Computed values

| Compound | Symmetry | Case | Functional | Remark | Result |
|---|---|---|---|---|---|
| AuSTe2 | Cm, monoclinic | - | DFT (PBEsol) | without LO-TO splitting | highest-frequency Γ mode without LO–TO splitting 241 cm-1 |
| Mg2InN | P63/mmc | - | r2SCAN meta-GGA | - | D(E) averaged from about 0.2 eV below to about 0.2 eV above E$_{F}$ 0.249 states/eV per atom |
| orthorhombic BeHF | I2$_{1}$2$_{1}$2$_{1}$ | -3% biaxial strain in the (100) plane, other dimensions held | DFT (PBEsol) | - | low-frequency dielectric constant 3.7 |
| triclinic NbCsOBrCl$_{3}$ | P1 | - | TPSS | doubtful | hole effective mass m$_{h}$* harmonically averaged over directions 2.813 mₑ |
| VTi3Si2Ge2 | Pm | - | SevenNet-0 (machine-learned potential) | - | lowest Γ-point phonon frequency excluding acoustic modes (imaginary reported as negative) 101.5 cm-1 |
| tetragonal GaPdMg$_{5}$ | P4/mmm | - | r2SCAN-L | - | volume per atom 19.8 Å3/atom |
| CdHgZn4S4Se2 | Cm | - | Stillinger-Weber (force field) | - | volume per atom 22.5 Å3/atom |
| orthorhombic WMo$_{5}$ | Cmmm | - | r2SCAN+SOC | - | D(E) averaged from about 0.4 eV below to about 0.4 eV above E$_{F}$ 0.550 states/eV per atom |
| rhombohedral TlLi$_{2}$AsCl$_{6}$ | R$\bar{3}$ | - | MACE-MPA-0 (machine-learned potential) | - | E$_{form}$ -1.32 eV atom⁻¹ |
| cubic perovskite CdCsCl$_{3}$ | - | +4.5% biaxial strain in the (001) plane, other dimensions held | SevenNet-0+D3(BJ) (machine-learned potential) | - | lowest Γ-point phonon frequency excluding acoustic modes (imaginary reported as negative) 17.48 cm-1 |
| tetragonal SnSi$_{2}$ | I$\bar{4}$m2 | -2% biaxial strain in the (001) plane | r2SCAN meta-GGA | - | volume per atom 24.0 Å3/atom |
| tetragonal TiScS | P4/nmm | - | HSE06 hybrid DFT | - | volume per atom 18.0 Å3/atom |
| tetragonal BiTl$_{2}$OF$_{5}$ | I4mm | - | HSE06 hybrid DFT | - | ρ$_{calc}$ 6.313 g/cc; mean nearest-neighbor separation 2.226 Å; lattice parameter a 6.207 Å; ⟨d$_{NN}$⟩ (Tl site, 12-fold coordination) 3.277 Å |
| Fe2PtPd | P4/mmm | +0.8% biaxial strain in the (001) plane | EAM (force field) | - | lowest Γ-point phonon frequency excluding acoustic modes (imaginary reported as negative) 114.8 cm-1 |
| trigonal Ta$_{2}$K$_{2}$SeS$_{3}$ | P3m1 | - | DD-RSH-CAM+SOC | - | calculated E$_{g}$ 1.15 eV |
| Pd3In | Pm-3m | -1.5% biaxial strain in the (111) plane | HSE06 hybrid DFT | - | lowest Γ-point phonon frequency excluding acoustic modes (imaginary reported as negative) 118.0 cm-1 |